First-principles data

* tetragonal calcium indium molybdenum oxide (CaInMo2O8) [I-4]: r²SCAN+U shifted to the HSE06 gap calculated offset of the absorption onset above the band gap 0.01 eV, lowest photon energy with direct absorption coefficient α_dir ≥ 10 μm⁻¹ 1.94 eV, direct-transition absorption coefficient α(589 nm) 7.8 per μm, maximum theoretical PV efficiency for a 0.5-micrometer-thick absorber (direct absorption only) 21.2 %
* orthorhombic rubidium sodium indium arsenide (Rb2NaInAs2) [Ibam]: r²SCAN+rVV10 shifted to the HSE06 gap calculated offset of the absorption onset above the band gap 0.19 eV, lowest photon energy with direct absorption coefficient α_dir ≥ 10 μm⁻¹ 2.27 eV, direct-transition absorption coefficient α(589 nm) 5.9 per μm, maximum theoretical PV efficiency for a 0.5-micrometer-thick absorber (direct absorption only) 27.6 %
* orthorhombic LiNaPo [Pnma]: r²SCAN+rVV10 shifted to the HSE06 gap calculated offset of the absorption onset above the band gap 0.12 eV, lowest photon energy with direct absorption coefficient α_dir ≥ 10 μm⁻¹ 3.25 eV, direct-transition absorption coefficient α(589 nm) 1.6 per μm, maximum theoretical PV efficiency for a 0.5-micrometer-thick absorber (direct absorption only) 20.6 %
* monoclinic C18H6Ag2N14 [P21/c]: r²SCAN+rVV10 shifted to the HSE06 gap calculated offset of the absorption onset above the band gap 0.00 eV, lowest photon energy with direct absorption coefficient α_dir ≥ 10 μm⁻¹ 1.97 eV, direct-transition absorption coefficient α(589 nm) 4.6 per μm, maximum theoretical PV efficiency for a 0.5-micrometer-thick absorber (direct absorption only) 22.7 %